1. zirconium titanate (ZrTiO<sub>4</sub>) (I4<sub>1</sub>/a), (001) surface plane, 10.4 Å thin film: GGA-PBEsol surface energy σ 1.06 J m⁻²